Relaxed structures from a DFT study of Ge on Ga's site at the As core of the 90° Shockley partial in GaAs (F-43m)

They can include metastable forms and reference structures, such as a clean host or a free molecule. Learned potentials proposed many of the starting structures, and made any amorphous part.

The defect in the dipole's cell (As288Ga287Ge, charge +1), relaxed in r2SCAN:
576
Lattice="19.6274 -19.6999 0.0151 21.968 19.6999 -0.0305 0 0 16.0337" pbc="T T T"
As 20.434 -16.823 0.01
Ga 22.728 -15.995 0.01
As 15.68 -13.533 0.011
As 22.626 -13.538 0.007
Ga 18.005 -12.709 0.012
As 10.982 -10.251 0.022
As 17.971 -10.25 0.008
Ga 20.292 -9.434 0.005
As 20.326 -6.975 0.005
As 27.2 -6.992 -0.002
Ga 22.643 -6.152 0.001
Ga 29.502 -6.208 0.013
Ga 8.597 -6.115 0.017
Ga 15.706 -6.139 0
As 8.503 -3.659 0.017
As 22.765 -3.691 -0.001
As 29.555 -3.748 0.012
Ga 3.812 -2.863 0.014
Ga 18.192 -2.869 -0.001
As 18.535 -0.424 -0.001
Ga 1.11 0.421 0.021
As 35.444 2.816 0.013
As 21.141 2.872 -0.006
Ga 16.641 3.744 -0.002
Ga 23.469 3.71 -0.008
Ga 37.759 3.711 -0.01
As 30.6 6.109 0.031
As 16.71 6.181 0.003
As 23.58 6.165 -0.004
Ga 19.003 6.985 -0.005
Ga 25.909 6.98 0.001
Ga 32.938 6.961 0
As 12.13 9.403 -0.016
As 19.024 9.434 -0.001
As 25.946 9.44 -0.002
Ga 14.427 10.181 0.021
Ga 21.321 10.261 -0.007
Ga 28.272 10.264 0.011
As 21.283 12.718 -0.012
As 28.247 12.727 -0.006
Ga 16.68 13.428 0.002
Ga 23.587 13.545 -0.012
As 23.473 16 -0.023
Ga 18.867 16.817 -0.006
As 3.448 -0.414 0.077
Ga 7.909 0.396 0.057
Ga 30.578 3.626 0.086
As 14.399 12.626 0.054
Ga 31.86 -3.013 0.187
Ga 13.889 0.613 0.267
As 32.412 -0.634 0.72
Ga 11.645 0.604 1.301
As 34.702 -0.602 1.754
Ga 12.181 -6.049 1.943
As 12.242 -3.568 1.851
As 28.786 -0.469 1.946
Ga 24.324 0.43 1.931
As 10.97 2.926 1.894
Ga 8.706 7.008 1.943
As 16.988 -16.807 2.014
Ga 19.297 -15.978 2.016
As 19.174 -13.529 2.013
As 26.048 -13.506 1.987
Ga 14.474 -12.742 2.017
Ga 21.482 -12.712 2.009
As 14.468 -10.261 2.01
As 21.442 -10.258 2.006
As 28.309 -10.257 1.987
Ga 30.618 -9.513 1.998
Ga 9.818 -9.386 2.03
Ga 16.804 -9.432 2.014
Ga 23.744 -9.433 2.006
As 30.608 -7.076 2.005
As 16.843 -6.964 2.018
As 23.771 -6.98 2.004
As 9.83 -6.896 2.017
Ga 19.18 -6.152 2.011
Ga 26.074 -6.174 1.999
As 5.024 -3.668 2.026
As 19.308 -3.692 2.015
As 26.167 -3.716 1.996
Ge 35.088 -3.03 2
Ga 21.644 -2.857 2
Ga 28.465 -2.925 2.01
Ga 14.686 -2.81 1.978
As 21.972 -0.408 1.982
Ga 17.501 0.409 2.03
Ga 39.285 0.448 1.972
As 4.24 2.873 1.999
As 17.717 2.866 2.002
As 24.634 2.876 1.986
Ga 34.149 3.577 2.011
Ga 20.018 3.697 2.002
Ga 27.003 3.676 1.997
Ga 6.496 3.753 1.96
Ga 13.212 3.812 1.967
As 27.086 6.144 2
As 34.102 6.074 1.997
As 13.269 6.232 1.999
As 20.127 6.153 2.001
Ga 29.433 6.949 2.041
Ga 15.573 6.972 2.008
Ga 22.434 6.987 2.001
As 15.58 9.411 2.023
As 22.472 9.445 2
As 29.463 9.435 2.015
Ga 17.871 10.221 2.006
Ga 24.787 10.273 2.001
As 17.841 12.675 2.006
As 24.762 12.734 1.995
Ga 20.127 13.516 1.995
Ga 27.081 13.572 2.001
As 20.012 15.972 1.984
Ga 22.295 16.822 1.981
As 21.961 19.277 1.986
Ga 32.905 -6.341 2.107
Ga 7.347 -2.792 2.063
As 15.212 -0.401 2.059
Ga 4.65 0.425 2.065
As 31.703 2.775 2.139
As 32.839 -3.882 2.232
As 7.031 -0.339 2.202
Ga 31.023 0.407 2.458
As 11.756 -0.363 3.632
Ga 11.194 -2.751 3.912
As 38.094 -0.421 3.917
Ga 27.641 0.412 3.903
Ga 35.733 0.424 3.93
Ga 9.859 3.795 3.922
As 9.845 6.228 3.94
As 20.443 -16.82 4.019
Ga 22.738 -15.993 4.021
As 15.679 -13.539 4.017
As 22.622 -13.543 4.014
Ga 18.005 -12.715 4.015
Ga 24.914 -12.722 4.006
As 10.983 -10.26 4.027
As 17.974 -10.258 4.013
As 24.868 -10.275 4.006
Ga 27.163 -9.48 3.996
Ga 13.307 -9.385 4.006
Ga 20.294 -9.44 4.011
As 20.33 -6.983 4.009
As 27.161 -7.043 4.002
As 13.326 -6.898 3.983
Ga 29.469 -6.336 4.011
Ga 22.642 -6.153 4.006
Ga 15.683 -6.109 4.02
Ga 8.675 -5.999 4.027
As 29.475 -3.917 3.987
As 36.233 -3.767 4.031
As 22.762 -3.697 4.001
As 15.78 -3.643 4.029
As 8.7 -3.493 4.031
Ga 3.787 -2.875 4.019
Ga 25.074 -2.873 3.996
Ga 18.163 -2.849 4.016
As 3.444 -0.421 4.018
As 25.346 -0.419 3.971
Ga 1.132 0.427 3.996
Ga 14.055 0.392 4.046
Ga 20.872 0.422 4.021
As 28.145 2.834 4.025
As 14.285 2.866 3.955
As 21.154 2.873 4.002
As 35.418 2.858 3.996
As 7.574 2.996 3.989
Ga 16.579 3.677 4
Ga 23.483 3.706 3.995
Ga 37.761 3.706 3.981
As 16.681 6.134 4.011
As 23.595 6.167 4
Ga 32.94 6.948 4.01
Ga 12.135 7.008 4.001
Ga 18.979 6.955 4.005
Ga 25.924 6.992 4.002
As 12.126 9.438 4.008
As 19.012 9.41 4.008
As 25.969 9.461 4.001
Ga 14.436 10.174 4.036
Ga 21.309 10.247 4.004
Ga 28.301 10.305 4.01
As 21.274 12.705 4.001
As 28.307 12.788 4
Ga 16.679 13.449 4.003
Ga 23.576 13.533 3.996
As 23.455 15.988 3.988
Ga 18.867 16.835 3.966
As 18.525 -0.406 4.074
Ga 30.562 3.619 4.135
As 30.595 6.102 4.074
As 14.416 12.61 4.083
Ga 31.668 -3.014 4.271
Ga 8.071 0.606 4.288
As 31.151 -0.618 4.778
Ga 10.31 0.595 5.326
As 28.848 -0.619 5.761
As 34.768 -0.469 5.944
Ga 39.262 0.431 5.943
As 10.94 2.919 5.904
As 16.963 -16.819 6.02
Ga 19.279 -15.991 6.022
As 19.164 -13.538 6.023
As 26.045 -13.506 6.025
Ga 14.512 -12.697 6.021
Ga 21.474 -12.721 6.02
As 21.434 -10.266 6.017
As 28.307 -10.263 6
As 14.487 -10.231 6.006
Ga 30.607 -9.492 6.029
Ga 9.818 -9.39 6.031
Ga 16.82 -9.421 6.015
Ga 23.736 -9.444 6.009
As 30.599 -7.059 6.039
As 16.857 -6.963 6.009
As 23.758 -6.993 6.011
As 9.829 -6.9 6.029
Ga 19.191 -6.151 6.012
Ga 26.061 -6.204 6.009
Ga 12.177 -6.051 6.008
As 26.134 -3.757 6.005
As 4.998 -3.698 6.016
As 19.319 -3.696 6.007
As 12.23 -3.565 6.005
Ga 28.432 -3.026 5.978
Ga 21.653 -2.862 6.008
Ga 35.055 -2.922 6.035
Ga 7.307 -2.811 6.014
As 21.988 -0.415 6.016
Ga 24.304 0.442 5.996
As 4.236 2.877 6.014
As 17.696 2.863 6.01
As 24.618 2.886 6.008
Ga 13.231 3.706 5.968
Ga 20.011 3.686 6.004
Ga 26.971 3.705 6.003
Ga 34.235 3.696 6.044
Ga 6.501 3.754 6.018
As 20.122 6.146 6.009
As 13.256 6.157 5.989
As 27.075 6.164 6.014
As 34.157 6.156 6.012
Ga 15.553 6.95 6.016
Ga 8.709 6.996 5.962
Ga 22.432 6.976 6.004
As 15.573 9.395 6.038
As 22.468 9.435 6.007
As 29.457 9.453 6.023
Ga 17.863 10.219 6.007
Ga 24.783 10.259 6.005
As 17.836 12.675 6.007
As 24.75 12.718 6
Ga 20.118 13.529 5.999
Ga 27.068 13.548 5.997
As 19.992 15.988 5.986
Ga 22.283 16.83 5.986
As 21.978 19.289 5.967
Ga 32.891 -6.3 6.097
Ga 14.642 -2.782 6.056
As 6.75 -0.402 6.094
Ga 4.472 0.415 6.056
Ga 17.325 0.417 6.07
Ga 29.418 6.978 6.05
As 32.862 -3.864 6.179
As 14.933 -0.333 6.196
As 31.905 2.837 6.156
Ga 32.54 0.462 6.473
As 10.198 -0.39 7.636
Ga 10.816 -2.776 7.913
As 25.506 -0.419 7.936
Ga 27.893 0.424 7.899
Ga 35.933 0.402 7.898
Ga 9.873 3.765 7.924
As 20.433 -16.823 8.028
Ga 22.727 -15.995 8.027
As 15.683 -13.526 8.029
As 22.625 -13.539 8.024
Ga 18.007 -12.705 8.029
Ga 24.908 -12.681 8.016
As 10.982 -10.249 8.039
As 17.973 -10.247 8.025
As 24.879 -10.237 8.015
Ga 13.317 -9.412 8.015
Ga 20.293 -9.432 8.022
Ga 27.182 -9.441 8.004
As 20.327 -6.974 8.021
As 27.2 -6.992 8.015
As 13.357 -6.941 7.99
Ga 22.644 -6.151 8.017
Ga 29.5 -6.204 8.035
Ga 8.596 -6.115 8.034
Ga 15.707 -6.139 8.017
As 36.229 -3.793 8
As 8.502 -3.66 8.034
As 15.834 -3.683 8.011
As 22.768 -3.691 8.014
As 29.559 -3.744 8.027
Ga 3.807 -2.864 8.03
Ga 18.193 -2.868 8.016
Ga 25.087 -2.862 8.005
As 18.536 -0.424 8.016
As 38.225 -0.431 7.97
Ga 1.109 0.42 8.042
Ga 20.854 0.423 8
As 35.447 2.834 8.026
As 7.63 2.876 7.999
As 21.141 2.873 8.012
As 28.183 2.862 7.983
As 14.359 2.997 8.006
Ga 16.641 3.746 8.015
Ga 23.469 3.711 8.01
Ga 37.761 3.719 8.008
As 30.6 6.112 8.049
As 9.84 6.2 7.96
As 16.71 6.182 8.02
As 23.58 6.165 8.014
Ga 12.137 6.971 7.991
Ga 19 6.992 8.012
Ga 25.909 6.98 8.019
Ga 32.939 6.964 8.018
As 12.131 9.404 8.002
As 19.02 9.442 8.016
As 25.946 9.44 8.016
Ga 14.425 10.196 8.041
Ga 21.318 10.266 8.009
Ga 28.272 10.264 8.028
As 21.277 12.722 8.007
As 28.246 12.727 8.012
Ga 16.681 13.462 8.007
Ga 23.582 13.546 8.004
As 23.465 16.001 7.993
Ga 18.849 16.808 7.999
As 3.447 -0.414 8.094
Ga 7.909 0.396 8.075
Ga 30.58 3.63 8.107
As 14.401 12.638 8.084
Ga 31.862 -3.011 8.238
Ga 13.889 0.614 8.284
As 32.425 -0.623 8.745
Ga 11.645 0.605 9.318
As 34.718 -0.612 9.764
As 12.243 -3.568 9.868
Ga 24.325 0.429 9.948
As 10.97 2.927 9.91
As 16.984 -16.811 10.031
Ga 19.292 -15.98 10.034
As 19.173 -13.53 10.03
As 26.045 -13.509 10.004
Ga 14.475 -12.739 10.034
Ga 21.48 -12.713 10.026
As 14.469 -10.259 10.027
As 21.442 -10.259 10.023
As 28.304 -10.263 10.004
Ga 30.612 -9.516 10.016
Ga 9.818 -9.386 10.048
Ga 16.805 -9.43 10.031
Ga 23.743 -9.434 10.022
As 30.602 -7.086 10.022
As 16.844 -6.963 10.035
As 23.769 -6.981 10.02
As 9.83 -6.896 10.034
Ga 19.181 -6.151 10.027
Ga 26.072 -6.175 10.016
Ga 12.181 -6.049 9.96
As 5.019 -3.668 10.043
As 19.31 -3.691 10.032
As 26.165 -3.717 10.012
Ga 35.099 -3.03 10.024
Ga 21.646 -2.857 10.016
Ga 28.464 -2.929 10.026
Ga 14.687 -2.81 9.994
As 28.788 -0.472 9.964
As 21.973 -0.408 9.999
Ga 17.502 0.409 10.046
Ga 39.276 0.439 9.991
As 4.238 2.871 10.016
As 17.717 2.867 10.019
As 24.635 2.876 10.003
Ga 34.153 3.583 10.029
Ga 20.017 3.701 10.019
Ga 27.004 3.676 10.014
Ga 6.494 3.751 9.976
Ga 13.212 3.814 9.984
As 27.087 6.144 10.017
As 34.102 6.079 10.013
As 13.269 6.233 10.016
As 20.125 6.158 10.018
Ga 8.703 7.005 9.96
Ga 15.572 6.977 10.024
Ga 22.432 6.99 10.018
As 15.579 9.415 10.039
As 22.469 9.449 10.017
As 29.463 9.435 10.032
Ga 17.866 10.239 10.023
Ga 24.784 10.275 10.018
As 17.829 12.69 10.022
As 24.757 12.735 10.012
Ga 20.114 13.525 10.012
Ga 27.078 13.572 10.018
As 20.001 15.979 10.001
Ga 22.283 16.82 9.998
As 21.957 19.276 10.004
Ga 32.883 -6.308 10.128
Ga 7.343 -2.792 10.081
As 15.212 -0.4 10.075
Ga 4.649 0.423 10.083
Ga 29.434 6.95 10.06
As 7.03 -0.34 10.219
As 31.706 2.778 10.157
As 32.852 -3.875 10.253
Ga 31.026 0.408 10.469
As 11.756 -0.363 11.648
Ga 11.194 -2.751 11.929
As 38.074 -0.425 11.931
Ga 27.642 0.41 11.918
Ga 35.697 0.425 11.892
Ga 9.858 3.795 11.939
As 20.441 -16.822 12.036
Ga 22.735 -15.994 12.038
As 15.679 -13.539 12.033
As 22.62 -13.544 12.031
Ga 18.004 -12.715 12.032
Ga 24.912 -12.724 12.023
As 10.983 -10.261 12.045
As 17.974 -10.258 12.03
As 24.865 -10.277 12.023
Ga 27.159 -9.483 12.012
Ga 13.307 -9.385 12.023
Ga 20.294 -9.44 12.027
As 20.33 -6.983 12.026
As 27.156 -7.048 12.02
As 13.326 -6.897 12
Ga 29.462 -6.338 12.023
Ga 22.642 -6.153 12.022
Ga 15.684 -6.108 12.037
Ga 8.675 -6 12.044
As 29.456 -3.921 12.012
As 22.762 -3.697 12.018
As 15.781 -3.643 12.045
As 8.699 -3.493 12.047
Ga 3.781 -2.876 12.037
Ga 25.074 -2.874 12.013
Ga 18.164 -2.849 12.032
As 3.442 -0.422 12.035
As 25.346 -0.42 11.989
Ga 1.129 0.425 12.012
Ga 20.872 0.422 12.037
As 28.145 2.832 12.041
As 14.285 2.866 11.972
As 21.154 2.874 12.018
As 35.417 2.863 12.015
As 7.574 2.995 12.005
Ga 16.579 3.678 12.016
Ga 23.483 3.706 12.011
Ga 37.757 3.706 11.997
As 16.681 6.134 12.026
As 9.845 6.228 11.957
As 23.594 6.168 12.015
Ga 32.941 6.947 12.028
Ga 12.135 7.008 12.018
Ga 18.977 6.961 12.022
Ga 25.923 6.992 12.018
As 12.126 9.437 12.023
As 19.008 9.417 12.023
As 25.968 9.461 12.017
Ga 21.306 10.251 12.022
Ga 28.3 10.305 12.027
As 21.268 12.708 12.016
As 28.306 12.788 12.016
Ga 16.681 13.479 12.033
Ga 23.571 13.535 12.014
As 23.448 15.988 12.006
Ga 18.849 16.826 11.996
As 36.236 -3.769 12.051
As 18.525 -0.406 12.09
Ga 14.055 0.392 12.062
Ga 30.563 3.617 12.15
As 30.596 6.101 12.092
Ga 14.434 10.184 12.05
As 14.42 12.616 12.088
Ga 31.66 -3.041 12.249
Ga 8.07 0.606 12.305
As 31.149 -0.639 12.783
Ga 10.309 0.595 13.343
As 28.85 -0.62 13.777
As 34.771 -0.471 13.94
Ga 39.255 0.427 13.941
As 10.94 2.919 13.921
As 16.961 -16.821 14.035
Ga 19.277 -15.993 14.038
As 19.163 -13.539 14.039
As 26.044 -13.506 14.041
Ga 14.511 -12.699 14.037
Ga 21.473 -12.722 14.037
As 21.433 -10.267 14.035
As 28.307 -10.265 14.016
As 14.487 -10.233 14.024
Ga 30.607 -9.493 14.043
Ga 9.818 -9.391 14.048
Ga 16.819 -9.422 14.032
Ga 23.734 -9.445 14.026
As 16.857 -6.964 14.026
As 23.756 -6.994 14.029
As 9.829 -6.901 14.046
Ga 19.19 -6.152 14.029
Ga 26.059 -6.204 14.025
Ga 12.177 -6.052 14.024
As 26.128 -3.757 14.027
As 4.998 -3.698 14.031
As 19.319 -3.697 14.024
As 12.23 -3.565 14.021
Ga 28.424 -3.023 13.996
Ga 21.653 -2.863 14.024
Ga 35.051 -2.926 14.017
Ga 7.307 -2.811 14.03
As 21.988 -0.415 14.033
Ga 24.303 0.442 14.012
As 4.235 2.877 14.03
As 17.696 2.862 14.026
As 24.618 2.886 14.024
Ga 13.231 3.706 13.985
Ga 20.011 3.686 14.019
Ga 26.971 3.705 14.017
Ga 6.501 3.753 14.035
As 20.122 6.146 14.023
As 13.256 6.157 14.005
As 27.075 6.164 14.03
As 34.157 6.151 14.031
Ga 15.553 6.948 14.031
Ga 8.709 6.995 13.978
Ga 22.432 6.976 14.02
As 15.573 9.393 14.05
As 22.468 9.435 14.021
As 29.456 9.453 14.04
Ga 17.864 10.218 14.03
Ga 24.783 10.259 14.021
As 17.836 12.673 14.027
As 24.75 12.718 14.015
Ga 20.118 13.528 14.02
Ga 27.067 13.548 14.014
As 19.992 15.987 14.009
Ga 22.283 16.83 14.011
As 21.974 19.288 13.983
As 30.598 -7.061 14.051
Ga 32.891 -6.304 14.096
Ga 14.643 -2.782 14.072
As 6.75 -0.402 14.111
Ga 4.472 0.415 14.071
Ga 17.325 0.417 14.086
Ga 34.233 3.689 14.059
Ga 29.418 6.978 14.066
As 32.859 -3.868 14.178
As 14.933 -0.333 14.213
As 31.905 2.827 14.172
Ga 32.543 0.447 14.467
As 10.199 -0.39 15.652
Ga 10.816 -2.776 15.929
Ga 27.892 0.425 15.911
Ga 35.941 0.384 15.887
Ga 9.873 3.765 15.941
Ga 24.909 -12.68 16.032
As 24.879 -10.236 16.032
Ga 13.316 -9.414 16.032
Ga 27.183 -9.442 16.02
As 13.357 -6.943 16.007
As 36.227 -3.802 16.015
As 15.833 -3.684 16.028
Ga 25.083 -2.861 16.024
As 25.505 -0.418 15.953
As 38.233 -0.429 15.987
Ga 20.853 0.423 16.016
As 7.63 2.877 16.015
As 28.181 2.862 15.999
As 14.359 2.996 16.022
As 9.84 6.2 15.977
Ga 12.137 6.969 16.007
